Simulation summary

| Compound | System | Method | Result |
|---|---|---|---|
| Mg_Al substitutional defect at the 180° DW on (21-30) in wz-AlN | IDB* kinked at intervals of 2½ cells, wall step carried by those kinks, -2% equibiaxial strain normal to P, charge -1, areal defect density on the wall of 1 per 81 Å² | r²SCAN+rVV10 | min. Mg bond length (most stable DW site) 1.99 Å; AIM charge of Mg (Bader partitioning) at its optimal site at the domain wall 1.69 e; distance from Mg to its nearest bonded neighbour in the preferred domain 1.99 Å; net atomic charge of Mg from Bader analysis, preferred domain 1.69 e |
| Mg_Hf at the 180° domain wall on (010) in polar orthorhombic HfO2 (space group Pca2_1) | DW type: locally Pbca with tetragonal pattern inverted and no polar-layer offset, charge: -2, defect position in nonpolar parent cell: (0, 0, 0), DW area per defect: 53 Å² | r²SCAN+rVV10 | min. Mg bond length (most stable DW site) 2.05 Å; AIM charge of Mg (Bader partitioning) at its optimal site at the domain wall 1.78 e; distance from Mg to its nearest bonded neighbour in the preferred domain 2.04 Å; net atomic charge of Mg from Bader analysis, preferred domain 1.78 e |
| Mg in place of Al paired with O in place of N at the 180° domain wall on (11-20) in wurtzite AlN | the armchair inversion boundary, charge 0, defect at (0.333, 0.667, 0) and (-0.333, 0.333, 0) of the non-polar parent's cell, one defect per 107 Å² of wall | r²SCAN+rVV10 | min. Mg bond length (most stable DW site) 1.96 Å; AIM charge of Mg (Bader partitioning) at its optimal site at the domain wall 1.70 e; min. O bond length (most stable DW site) 1.85 Å; AIM charge of O (Bader partitioning) at its optimal site at the domain wall -1.79 e; distance from Mg to its nearest bonded neighbour in the preferred domain 1.99 Å; net atomic charge of Mg from Bader analysis, preferred domain 1.70 e |